With HSE06 with r2SCAN's spin-orbit shift, we obtain for the 2D heterostructure MgBr2/SbI3 a calculated Eg(SbI3) of 2.42 eV and a calculated Eg(MgBr2) of 5.90 eV. Calculations on the interface of GaAs0.5625P0.1875Sb0.25 with Ge, (110) orientation, at the in-plane lattice constant of Ge with HSE06 + SOC (remark: this method failed a lab check: barrier for electrons) yield a conduction band offset of Ge with respect to GaAs0.5625P0.1875Sb0.25 of -0.122 eV. Calculations on In2Si2O7(010) with a Nb2B3(010) overlayer with r2SCAN+rVV10 with HSE06 band edges (remark: this method failed a lab check: a barrier's change between two metals on one substrate) yield a barrier height ΦBn of 0.498 eV and a barrier height ΦBp of 4.28 eV. In experiments on Pt on Al2O3, the work of adhesion is 1.817 J/m² (solid metal, grain boundary groove). With r2SCAN+rVV10, we obtain for Pt(111) on Al2O3(100) (β-gallia structure) (remark: this method failed a lab check: a work of adhesion's change between two substrates) an ideal work of separation of 0.700 J m-2, an interfacial work of adhesion (bounded above by 2γ of the metal) of 0.704 J m-2 and a contact angle θ of 132 deg. Calculations on CuGaS2(110) with a Rh(110) overlayer with r2SCAN+rVV10 with HSE06 band edges (remark: this method failed a lab check: a barrier's change between two metals on one substrate) yield a barrier height ΦBn of 1.07 eV and a barrier height ΦBp of 1.12 eV. With r2SCAN+rVV10, we obtain for P63/mmc NiSb(10-11) on Pn-3m SiC2N4(110) (remark: this method failed a lab check: work of separation) an ideal work of separation of 0.538 J m-2. With r2SCAN+rVV10 with HSE06 band edges, we obtain for GeI2 on GaTe (remark: this method failed a lab check: barrier for holes) a valence band offset of GaTe with respect to GeI2 of 0.633 eV. With r2SCAN+rVV10, we obtain for the Cr(110)/LiNbO3(11−20) interface (remark: this method failed a lab check: a work of adhesion's change between two substrates) an ideal work of separation of 1.99 J m-2, an interfacial work of adhesion (bounded above by 2γ of the metal) of 1.99 J m-2 and a contact angle θ of 111 deg. With HSE06 + SOC, we obtain for the interface of ZnS0.9375Te0.0625 with AlP, (110) orientation, at the in-plane lattice constant of ZnS a valence band offset of ZnS0.9375Te0.0625 with respect to AlP of -0.328 eV, a calculated Eg(ZnS0.9375Te0.0625) of 2.88 eV and a calculated Eg(AlP) of 2.02 eV. With r2SCAN+rVV10, we obtain for CaZnF4(001)/WO3(001) an ideal work of separation of 0.453 J m-2, a minimum interfacial distance of 2.44 Å and an interface dipole (ID) of 0.622 eV. With r2SCAN+rVV10 with HSE06 band edges, we obtain for the Ho2O3(110)/CaF2(110) heterointerface (remark: 4f levels left out) a valence band offset of Ho2O3 with respect to CaF2 of 3.17 eV and a conduction band offset of Ho2O3 with respect to CaF2 of -0.787 eV. With r2SCAN+rVV10, we obtain for cubic HfO2(111)/TiO2(100) [P4_2/mnm] an ideal work of separation of 1.64 J m-2, a minimum interfacial distance of 1.79 Å and an interface dipole (ID) of -0.660 eV. Calculations on Li2O(111) with a Ni3S2(10-11) overlayer with r2SCAN+rVV10 with HSE06 band edges (remark: this method failed a lab check: a barrier's change between two metals on one substrate) yield a barrier height ΦBn of 4.37 eV and a barrier height ΦBp of 2.29 eV. With r2SCAN+rVV10, we obtain for Cu(100)/monoclinic BiVO4(010) (remark: this method failed a lab check: work of separation) an ideal work of separation of 1.13 J m-2. With r2SCAN+rVV10, we obtain for the 2D heterostructure CdCl2/CdI2 an areal binding energy of 8.81 meV/Å^2, a d_interlayer of 3.61 Å and an interfacial dipole shift of -0.0204 eV. Calculations on InAs0.75P0.25/In0.5Ga0.5As0.375P0.625 on InP(001) with HSE06 + SOC yield a conduction band offset of In0.5Ga0.5As0.375P0.625 with respect to InAs0.75P0.25 of 0.367 eV, a valence band offset of InAs0.75P0.25 with respect to In0.5Ga0.5As0.375P0.625 of 0.163 eV, a calculated Eg(InAs0.75P0.25) of 0.570 eV and a calculated Eg(In0.5Ga0.5As0.375P0.625) of 1.10 eV. Calculations on the SrMg2As2(10-11)/AlInAs2(112) [zincblende (110)] heterointerface with r2SCAN+rVV10 with HSE06 band edges yield a valence band offset of SrMg2As2 with respect to AlInAs2 of 0.129 eV and a conduction band offset of SrMg2As2 with respect to AlInAs2 of 0.589 eV. Calculations on GeAsSe(001) with a TiRe(100) overlayer with r2SCAN+rVV10 with HSE06 band edges (remark: this method failed a lab check: a barrier's change between two metals on one substrate) yield a barrier height ΦBn of 1.14 eV and a barrier height ΦBp of 1.14 eV. With r2SCAN+rVV10, we obtain for CaMg2Sb2(0001)/MoSe2(0001) an ideal work of separation of 0.430 J m-2, a minimum interfacial distance of 2.83 Å and an interface dipole (ID) of -0.629 eV. Calculations on LaYO3(001)/cubic CdSe(110) with r2SCAN+rVV10 yield an ideal work of separation of 1.13 J m-2, a minimum interfacial distance of 2.15 Å and an interface dipole (ID) of -1.29 eV. With r2SCAN+rVV10 with HSE06 band edges, we obtain for the K2SiF6(110)/CuInS2(110) heterointerface a valence band offset of K2SiF6 with respect to CuInS2 of -5.03 eV and a conduction band offset of K2SiF6 with respect to CuInS2 of 3.99 eV. With DFT (r2SCAN), we obtain for Ir3Ta on amorphous ZrO2 (remark: a learned potential made the glass; this method failed a lab check: effective work function on HfO₂) an effective work function of 4.51 eV. With r2SCAN+rVV10, we obtain for Fm-3m Au(111) on I41/amd YPO4(110) a minimum interfacial distance of 2.45 Å and an interface dipole (ID) of 0.324 eV. With r2SCAN+rVV10 with HSE06 band edges, we obtain for Ca2Ge(001) with a Mg(10-11) overlayer (remark: this method failed a lab check: a barrier's change between two metals on one substrate) a barrier height ΦBn of 0.368 eV and a barrier height ΦBp of 0.327 eV.